compound  symmetry  system  theory  remark  result
single Na atom on suspended single-layer GaSe with one V_Se in the top face  -  -  rev-vdW-DF2 on r²SCAN+rVV10 geometries  the same calculation in r2SCAN+rVV10 missed its lab check  binding energy at the global-minimum site with respect to the free atom, positive if bound 1.62 eV; E_TS − E_free atom for penetration through the sheet 1.25 eV; energy at the global minimum site vs. adatom on the pristine sheet -0.79 eV; transition-state energy of through-layer migration, adatom on the pristine layer as reference 2.08 eV
one Sb atom on a free-standing 1H-WSe2 sheet with a WSe3 vacancy complex cut from the top side, three Se neighbours of the missing W being absent  -  -  RPBE on r²SCAN+rVV10 geometries  the same calculation in r2SCAN+rVV10 missed its lab check  binding energy at the global-minimum site with respect to the free atom, positive if bound 1.88 eV; E_TS − E_free atom for penetration through the sheet -0.87 eV; energy at the global minimum site vs. adatom on the pristine sheet -1.96 eV; transition-state energy of through-layer migration, adatom on the pristine layer as reference -0.95 eV
one Y atom on free-standing pristine monolayer 1T-PtSe2  -  -  RPBE on r²SCAN+rVV10 geometries  the same calculation in r2SCAN+rVV10 missed its lab check  binding energy at the global-minimum site with respect to the free atom, positive if bound 5.26 eV
one Br atom on free-standing monolayer 1H-WS2 with one S vacancy in the upper face  -  -  r²SCAN+rVV10  barely checked against measurements  adsorption energy E_ads at the most favourable site (referenced to the free atom, positive means bound) 2.31 eV; energy relative to ½ Br2 (at its deepest site) -1.16 eV
Fe single atom + 2 V_S (adjacent, both top layer) in free-standing 1H-MoS2 monolayer  -  -  RPBE on r²SCAN+rVV10 geometries  the same calculation in r2SCAN+rVV10 missed its lab check  binding energy at the global-minimum site with respect to the free atom, positive if bound 3.34 eV; E_TS − E_free atom for penetration through the sheet -0.46 eV; energy at the global minimum site vs. adatom on the pristine sheet -1.77 eV; transition-state energy of through-layer migration, adatom on the pristine layer as reference 1.11 eV
one Pt atom on unsupported monolayer 1H-MoS2 with a 21.8° tilt boundary of pentagon-heptagon pairs, Mo-Mo bonded  -  -  RPBE on r²SCAN+rVV10 geometries  the same calculation in r2SCAN+rVV10 missed its lab check  binding energy at the global-minimum site with respect to the free atom, positive if bound 4.03 eV; E_TS − E_free atom for penetration through the sheet -2.27 eV; energy at the global minimum site vs. adatom on the pristine sheet -1.89 eV; transition-state energy of through-layer migration, adatom on the pristine layer as reference -0.13 eV
Cu  Fm-3m  substitutional-interstitial Ta-H pair (Ta on the Cu site), cell with 108 lattice sites, defect–defect distance 3.21 Å, 3 bridging host atoms, H 6-fold coordinated to Cu  PBEsol on rescaled r²SCAN geometries  not checked against measurements  binding energy (positive for attraction) -0.141 eV
single Rh atom on suspended single-layer InSe with one V_Se in the top face  -  -  r²SCAN+rVV10  this method missed its lab check  binding energy at the global-minimum site with respect to the free atom, positive if bound 6.20 eV; E_TS − E_free atom for penetration through the sheet -2.94 eV; energy change on moving one Rh atom from the bulk to its most stable site -0.42 eV; formation energy of the pass-through transition state, referenced to bulk Rh 2.84 eV; energy at the global minimum site vs. adatom on the pristine sheet -2.78 eV; transition-state energy of through-layer migration, adatom on the pristine layer as reference 0.48 eV
one W atom on free-standing monolayer h-BN with a six-atom hole (one ring) whose 6 rim atoms each carry one H  -  -  r²SCAN+rVV10  this method missed its lab check; a lower state that displaces an atom of the sheet isn't counted  binding energy at the global-minimum site with respect to the free atom, positive if bound 0.48 eV; energy change on moving one W atom from the bulk to its most stable site 7.88 eV; energy at the global minimum site vs. adatom on the pristine sheet -0.13 eV
one Hf atom on a free-standing h-BN monolayer with a four-atom vacancy (one B atom plus its three nearest neighbors removed)  -  -  r²SCAN+rVV10  this method missed its lab check  binding energy at the global-minimum site with respect to the free atom, positive if bound 3.77 eV; energy change on moving one Hf atom from the bulk to its most stable site 2.92 eV; energy at the global minimum site vs. adatom on the pristine sheet -2.90 eV
single Au atom on free-standing ML 1H-MoS2 with a pair of nearest-neighbour vacant S columns  -  -  r²SCAN+rVV10  this method missed its lab check  binding energy at the global-minimum site with respect to the free atom, positive if bound 3.56 eV; E_TS − E_free atom for penetration through the sheet -1.25 eV; energy change on moving one Au atom from the bulk to its most stable site 0.26 eV; formation energy of the pass-through transition state, referenced to bulk Au 2.57 eV; energy at the global minimum site vs. adatom on the pristine sheet -2.52 eV; transition-state energy of through-layer migration, adatom on the pristine layer as reference -0.21 eV
one Y atom on suspended graphene bearing a triple-vacancy defect  -  -  RPBE on r²SCAN+rVV10 geometries  the same calculation in r2SCAN+rVV10 missed its lab check  binding energy at the global-minimum site with respect to the free atom, positive if bound 5.84 eV; E_TS − E_free atom for penetration through the sheet -5.10 eV; energy at the global minimum site vs. adatom on the pristine sheet -4.89 eV; transition-state energy of through-layer migration, adatom on the pristine layer as reference -4.15 eV
lone platinum atom on a free-standing one-layer 1T-PtS2 membrane with one missing S atom in the top face  -  -  HSE06+rVV10 on r²SCAN+rVV10 geometries  the same calculation in r2SCAN+rVV10 missed its lab check  binding energy at the global-minimum site with respect to the free atom, positive if bound 5.73 eV; E_TS − E_free atom for penetration through the sheet -1.76 eV; energy at the global minimum site vs. adatom on the pristine sheet -2.62 eV; transition-state energy of through-layer migration, adatom on the pristine layer as reference 1.36 eV
one Sn atom on free-standing single-layer h-BN with a tetravacancy (one N and its three neighbours) having 6 H-terminated rim atoms, one H each  -  -  r²SCAN+rVV10  this method missed its lab check  binding energy at the global-minimum site with respect to the free atom, positive if bound 0.71 eV; E_TS − E_free atom for penetration through the sheet 1.15 eV; energy change on moving one Sn atom from the bulk to its most stable site 2.68 eV; formation energy of the pass-through transition state, referenced to bulk Sn 4.54 eV; energy at the global minimum site vs. adatom on the pristine sheet -0.15 eV; transition-state energy of through-layer migration, adatom on the pristine layer as reference 1.71 eV
lone Zr atom on a substrate-free h-BN monolayer having a single vacancy at an B site  -  -  HSE06+rVV10 on r²SCAN+rVV10 geometries  the same calculation in r2SCAN+rVV10 missed its lab check  binding energy at the global-minimum site with respect to the free atom, positive if bound 12.41 eV; E_TS − E_free atom for penetration through the sheet -10.28 eV; energy at the global minimum site vs. adatom on the pristine sheet -11.30 eV; transition-state energy of through-layer migration, adatom on the pristine layer as reference -9.17 eV
single Y atom on suspended single-layer 1H-TaS2 with one V_S in the top face  -  -  RPBE on rev-vdW-DF2 geometries  the same calculation in r2SCAN+rVV10 missed its lab check  binding energy at the global-minimum site with respect to the free atom, positive if bound 5.31 eV; E_TS − E_free atom for penetration through the sheet -1.90 eV; energy at the global minimum site vs. adatom on the pristine sheet 0.56 eV; transition-state energy of through-layer migration, adatom on the pristine layer as reference 3.97 eV
one Li atom on free-standing monolayer 1H-MoS2 with Re in place of one Mo  -  -  r²SCAN+rVV10  this method missed its lab check  binding energy at the global-minimum site with respect to the free atom, positive if bound 2.11 eV; E_TS − E_free atom for penetration through the sheet 1.17 eV; energy change on moving one Li atom from the bulk to its most stable site -0.49 eV; formation energy of the pass-through transition state, referenced to bulk Li 2.79 eV; energy at the global minimum site vs. adatom on the pristine sheet -0.21 eV; transition-state energy of through-layer migration, adatom on the pristine layer as reference 3.07 eV
single Ir atom on free-standing ML 1H-MoSe2 with a pair of nearest-neighbour vacant Se columns  -  -  RPBE on r²SCAN+rVV10 geometries  the same calculation in r2SCAN+rVV10 missed its lab check  binding energy at the global-minimum site with respect to the free atom, positive if bound 5.53 eV; E_TS − E_free atom for penetration through the sheet -4.97 eV; energy at the global minimum site vs. adatom on the pristine sheet -3.34 eV; transition-state energy of through-layer migration, adatom on the pristine layer as reference -2.78 eV
one Al adatom on unsupported graphene with a four-atom hole (a C and its three first neighbours) whose 6 dangling bonds are each passivated by one H  -  -  RPBE on r²SCAN+rVV10 geometries  the same calculation in r2SCAN+rVV10 missed its lab check  binding energy at the global-minimum site with respect to the free atom, positive if bound 1.55 eV; E_TS − E_free atom for penetration through the sheet -0.26 eV; energy at the global minimum site vs. adatom on the pristine sheet -0.90 eV; transition-state energy of through-layer migration, adatom on the pristine layer as reference 0.38 eV
one Ca atom on a free-standing h-BN monolayer with a four-atom vacancy (one B atom plus its three nearest neighbors removed)  -  -  r²SCAN+rVV10  this method missed its lab check  binding energy at the global-minimum site with respect to the free atom, positive if bound 1.52 eV; E_TS − E_free atom for penetration through the sheet -1.15 eV; energy change on moving one Ca atom from the bulk to its most stable site 0.71 eV; formation energy of the pass-through transition state, referenced to bulk Ca 1.09 eV; energy at the global minimum site vs. adatom on the pristine sheet -1.33 eV; transition-state energy of through-layer migration, adatom on the pristine layer as reference -0.95 eV
single Mg atom on suspended single-layer GaS with one V_S in the top face  -  -  rev-vdW-DF2 on r²SCAN+rVV10 geometries  the same calculation in r2SCAN+rVV10 missed its lab check; a lower state that displaces an atom of the sheet isn't counted  binding energy at the global-minimum site with respect to the free atom, positive if bound 0.57 eV; energy at the global minimum site vs. adatom on the pristine sheet -0.40 eV
Rh adatom (single atom) on defect-free freestanding graphene  -  -  RPBE on r²SCAN+rVV10 geometries  the same calculation in r2SCAN+rVV10 missed its lab check  binding energy at the global-minimum site with respect to the free atom, positive if bound 0.90 eV; E_TS − E_free atom for penetration through the sheet 7.03 eV
one Mg atom on free-standing monolayer 1H-WSe2 with a vacancy of one W and all its six Se neighbours  -  -  r²SCAN+rVV10  this method missed its lab check; the empty opening is metastable  binding energy at the global-minimum site with respect to the free atom, positive if bound 4.09 eV; energy change on moving one Mg atom from the bulk to its most stable site -2.27 eV; energy at the global minimum site vs. adatom on the pristine sheet -3.82 eV
one Na atom on a free-standing 1H-MoSe2 sheet with a MoSe3 vacancy complex cut from the top side, three Se neighbours of the missing Mo being absent  -  -  rev-vdW-DF2 on r²SCAN+rVV10 geometries  the same calculation in r2SCAN+rVV10 missed its lab check  binding energy at the global-minimum site with respect to the free atom, positive if bound 2.08 eV; E_TS − E_free atom for penetration through the sheet -0.79 eV; energy at the global minimum site vs. adatom on the pristine sheet -1.21 eV; transition-state energy of through-layer migration, adatom on the pristine layer as reference 0.08 eV
isolated Bi atom on a suspended pristine 1H-MoSe2 monolayer  -  -  rev-vdW-DF2 on r²SCAN+rVV10 geometries  the same calculation in r2SCAN+rVV10 missed its lab check  binding energy at the global-minimum site with respect to the free atom, positive if bound 0.39 eV; E_TS − E_free atom for penetration through the sheet 4.94 eV
single Al atom on suspended single-layer GaSe with one V_Se in the top face  -  -  HSE06+rVV10 on r²SCAN+rVV10 geometries  the same calculation in r2SCAN+rVV10 missed its lab check; a lower state that displaces an atom of the sheet isn't counted  binding energy at the global-minimum site with respect to the free atom, positive if bound 2.90 eV; energy at the global minimum site vs. adatom on the pristine sheet -2.04 eV
one In atom on free-standing pristine monolayer 1H-TaS2  -  -  r²SCAN+rVV10 on rev-vdW-DF2 geometries  this method missed its lab check; noisy, as this method makes the sheet falsely magnetic  binding energy at the global-minimum site with respect to the free atom, positive if bound 3.04 eV; E_TS − E_free atom for penetration through the sheet 2.68 eV
lone Ga atom on free-standing graphene with a N–O alternately co-doped double vacancy (4 rim atoms substituted)  -  -  rev-vdW-DF2 on r²SCAN+rVV10 geometries  the same calculation in r2SCAN+rVV10 missed its lab check  binding energy at the global-minimum site with respect to the free atom, positive if bound 2.60 eV; E_TS − E_free atom for penetration through the sheet -0.46 eV; energy at the global minimum site vs. adatom on the pristine sheet -1.58 eV; transition-state energy of through-layer migration, adatom on the pristine layer as reference 0.55 eV
one C atom on free-standing monolayer h-BN with a divacancy  -  -  HSE06-D3(BJ) on r²SCAN+rVV10 geometries  barely checked against measurements  adsorption energy E_ads at the most favourable site (referenced to the free atom, positive means bound) 9.59 eV
In adatom on free-standing 1H-WSe2 monolayer with a WSe_6 vacancy, one W removed with all six nearest Se  -  -  rev-vdW-DF2 on r²SCAN+rVV10 geometries  the same calculation in r2SCAN+rVV10 missed its lab check; the empty opening is metastable  binding energy at the global-minimum site with respect to the free atom, positive if bound 5.43 eV; energy at the global minimum site vs. adatom on the pristine sheet -4.72 eV
In adatom on free-standing O-doped 1H-MoSe2 monolayer (one upper-face Se replaced by O)  -  -  rev-vdW-DF2 on r²SCAN+rVV10 geometries  the same calculation in r2SCAN+rVV10 missed its lab check  binding energy at the global-minimum site with respect to the free atom, positive if bound 1.58 eV; E_TS − E_free atom for penetration through the sheet 3.75 eV; energy at the global minimum site vs. adatom on the pristine sheet -0.52 eV; transition-state energy of through-layer migration, adatom on the pristine layer as reference 4.82 eV
one Ta atom on free-standing monolayer GaS with one S vacancy in the upper face  -  -  HSE06+rVV10 on r²SCAN+rVV10 geometries  the same calculation in r2SCAN+rVV10 missed its lab check  binding energy at the global-minimum site with respect to the free atom, positive if bound 6.36 eV; energy at the global minimum site vs. adatom on the pristine sheet -3.61 eV